First-principles data

compound; symmetry; system; functional; remark; result
gas-phase dissociative ionization e⁻ + La(SMe)3 → La(SMe)2 + SMe⁺ + 2 e⁻; -; -; B2GP-PLYP-D3(BJ)//ωB97X-D3(BJ); not checked against measurements; thermochemical onset at 0 K 13.03 eV
Al-substituted anatase TiO2 with 4 Al on the Ti sublattice and 2 vacancies on the O sublattice per 16 f.u.; -; most stable of the configurations tested, unstressed P-1 structure, axes as in ideal anatase with a ≤ b; PBEsol; "the same calculation in r2SCAN+rVV10 missed its lab check; a lower form of the anatase cell exists"; "soft-mode frequency along the a axis 306 1/cm; soft-mode frequency along the b axis 313 1/cm; c-axis soft-mode frequency 313 1/cm; Δε_soft/ε_ion along a 0.16; relative contribution of the soft mode to the lattice dielectric constant along b 0.28; soft-mode fraction of the ionic dielectric tensor component ε_ion,cc 0.13"
rutile cell of 8 TiO2 formula units with 1 Ti replaced with Al and 1 Li inserted interstitially; -; lowest-energy config. found, stress σ = 0, s.g. P1; PBEsol; not checked against measurements; "lowest zone-center optical phonon frequency of the 25-atom cell without LO-TO splitting 68 1/cm; ω_max(Γ) (optical modes, 25-atom cell, no LO-TO splitting) 805 1/cm"
ZnGaInO4; P2/m; (V_O + Al_Ga) complex, ordered cation arrangement, at the O site with 2 Ga and 2 Zn nearest neighbours, mean distance 1.99 Å, net magnetization 1 μB in charge state +1 and 0 μB in charge state 0, metastable structure in charge state +1; HSE06; "one charge is never the lowest (negative U); the pair isn't bound at some charges"; "charge-state transition level (+/0) referenced to the VBM 2.17 eV; charge-state transition level (+/0) under the CBM 0.85 eV"
MgO(100) surface without adsorbates; -; recoil ejection of Mg from the surface, Mg recoil perpendicular to and away from the surface, site 0.04 Å below the outermost atom, 5 Mg–O surface bonds, cell area 1.41 nm², 0 K; RPBE on r2SCAN geometries; not checked against measurements; single-point removal energy of neutral Mg with no geometry optimization 9.47 eV
gaseous Mo(CO)4(NMe3); -; name: tetracarbonyl(trimethylamine)molybdenum; ωB97X-D3(BJ); -; maximum C-Mo-N angle 167 degrees
amorphous InGaZnO_x (In/Ga/Zn molar ratio 2/3/1); -; O atom (bonded to 3 In and 1 Zn at 2.00 to 2.23 Å), pristine, quenched model 1; r2SCAN with semicore states; "such values missed their lab check; a learned potential made the glass"; C_Q (e²qQ/h) of ¹⁷O 2.46 MHz
the reaction Ru(cyclo[CH2CHCHCHCHCH])(PhEt)* → Ru(PhEt)* + cyclo[CH2CHCHCHCHCH]* on Ru(0001); -; PhEt: ethylbenzene; RPBE//rev-vdW-DF2; "the saddle has no imaginary mode on a rigid slab; the barrier may be far too high, as the path may not begin at the reactant's lowest pose; DFT didn't follow the whole path"; intrinsic activation energy of the surface step, from the adsorbed reactant 0.91 eV
ordered Hf0.5Zr0.5O2; Pc; Al_Hf, polar orthorhombic phase, Hf and Zr in alternate (001) planes, charge 0, spin 1/2, about C1 symmetry, nucleus: Zr with 7 O at 2.01 to 2.40 Å, 2.4 Å from the atom with the most spin; PBEsol on HSE06 geometries; "a lower, rearranged state exists; the isotropic part is numerically unsure by about 3 MHz; the isotropic part lacks core polarization"; isotropic ⁹¹Zr HFCC 3.68 MHz
gas-phase reaction TeH(OMe) → TeH + OMe; -; -; a collision-limit estimate on r2SCAN-D4//PBE0-D3(BJ); "not checked against measurements; spin-orbit coupling is treated only roughly"; "log10 of an upper bound on the high-pressure rate constant in s⁻¹ at 200 °C -2.9; log10 of an upper bound on the high-pressure rate constant in s⁻¹ at 300 °C 0.5; log10 of an upper bound on the high-pressure rate constant in s⁻¹ at 400 °C 2.9"
Zr2NiP; P21/m; r2SCAN structure, axes b < a < c; r2SCAN + Boltzmann transport with a constant mean free path; "this method missed its lab check; the bands' parts of the mean Hall coefficient nearly cancel, so unequal scattering could change even its sign; so anisotropic that a polycrystal's value can lie far from the mean"; direction-averaged initial slope dρ_H/dB of the ordinary Hall resistivity at 295 K (negative if electron-like) 0.174 ×10⁻¹⁰ m³/C
Cu2SrGe2; I4/mmm; structure optimized with r2SCAN; LAK + Boltzmann transport with a constant relaxation time; the same calculation in r2SCAN missed its lab check on Hall coefficients for a constant mean free path; "ordinary low-field Hall coefficient R_H for B ∥ a at 295 K (negative for electrons) 1.35 ×10⁻¹⁰ m³/C; R_H (ordinary, B → 0, B ∥ c, T = 295 K, negative if electron-like) -0.296 ×10⁻¹⁰ m³/C; direction-averaged initial slope dρ_H/dB of the ordinary Hall resistivity at 295 K (negative if electron-like) 0.804 ×10⁻¹⁰ m³/C"
amorphous SiO2 on rutile SnO2(101); -; "O atom (bonded to 1 Si at 1.69 Å and 2 Sn at 2.05 to 2.08 Å; 0.7 Å into the rutile SnO2 from the interface) in a stack"; r2SCAN ΔSCF on HSE06 geometries; "atoms' shifts narrowly missed their lab check; one small model of the interface"; core-level O 1s binding-energy shift (relative to the mean line inside the rutile SnO2) 1.05 eV
atomic H adsorbed on bare β-Si3N4(10-10); -; coverage 0.76 per nm²; ωB97M-V//r2SCAN+rVV10; not checked against measurements; "E_slab+ads − E_slab − E_ads,free -3.25 eV; adsorption energy using one-half the total energy of free H2 as the zero -0.90 eV"
amorphous SiO2 film surface carrying 4.1 fluorine atoms per nm²; -; ligand transfer F* + Al(CH3)3 → CH3* + AlF(CH3)2, which hands CH3 to a top Si atom (originally bonded to 3 O and 1 F), surface unit cell of 1.45 nm²; transition-state theory on HSE06-D3(BJ)//r2SCAN+rVV10; "r2SCAN+rVV10 missed its lab check on barriers; one patch of a glass that a learned potential made"; "log10 of the rate per empty site in s⁻¹ for gas-phase reactant at 1 Torr crossing the barrier at 150 °C -5.0; log10 of the rate per empty site in s⁻¹ for gas-phase reactant at 1 Torr crossing the barrier at 250 °C -4.2; log10 of the rate per empty site in s⁻¹ for gas-phase reactant at 1 Torr crossing the barrier at 350 °C -3.6; log10 of the rate constant (s⁻¹) from the adsorbed state at 150 °C -0.5; log10 of the rate constant (s⁻¹) from the adsorbed state at 250 °C 1.6; log10 of the rate constant (s⁻¹) from the adsorbed state at 350 °C 3.0"
gaseous CH2=NH; -; name: methanimine; binary-encounter-Bethe (BEB) theory on Hartree-Fock orbitals with an ωB97M-V threshold; not checked against measurements; "total ionisation cross section σ_ion for 100 eV electrons 4.61 Å²; total ionisation cross section σ_ion for 200 eV electrons 3.73 Å²; total ionisation cross section σ_ion for 500 eV electrons 2.22 Å²; total ionisation cross section σ_ion for 1000 eV electrons 1.35 Å²"